Simulation summary

When ScZr2N3 [Immm] is calculated with DFT-r2SCAN, the colour CIELAB (L*) is 93, the colour CIELAB (a*) is -16, the colour CIELAB (b*) is 64 and the colour CIELAB (C*) is 66. We ran DFT-r2SCAN on tetragonal LaNiIn₃ [I4mm] and found that its wavelength (dip in reflectance) is 420 nm and its reflectance (dip in reflectance) is 48 %. We ran r²SCAN+U on CaMnTeO6 [P312] and found that its electron density of states mass is 6.0 m_e, its effective density of conduction states at 300 K is 3.7e+20 per cm³, its distance to the next conduction band of its spin is 0.03 eV, its hole mass is 12 m_e, its hole density of states mass is 13 m_e and its effective density of valence states at 300 K is 1.2e+21 per cm³. We ran DFT-HSE06 on monoclinic Y₂Ag₅F₁₂ [C2/m] and found that its sizes of the largest moments within atomic spheres (Ag) is 0.54 μB. We ran DFT-r2SCAN on orthorhombic LaNpN₂Te [Cmcm] and found that its nearest neighbours (Np–N) is 2.15 Å, its nearest neighbours (La–N) is 2.51 Å and its nearest neighbours (La–Te) is 3.38 Å. We ran DFT-r2SCAN on orthorhombic Mg₃In₂Sn [Cmmm] and found that its width of hyperbolic range is 0.00 eV and its mean interband ε2 from 800 to 2500 nm is 52. When VRh2Pd [P4/mmm] is calculated with DFT-r2SCAN, the interband ε2 (0.5 eV) is 79, the interband ε2 (0.75 eV) is 65, the interband ε2 (1 eV) is 72, the interband ε2 (1.25 eV) is 70, the interband ε2 (1.5 eV) is 64 and the interband ε2 (2 eV) is 42. We ran DFT-r2SCAN on Zr2AlC [R-3m] and found that its quadrupole coupling size (Al) is 20.0 MHz, its highest NQR line (Al) is 6.00 MHz, its field gradient Vzz (C) is 0.06 ×10²¹ V/m² and its field gradient's asymmetry (C) is 0.00.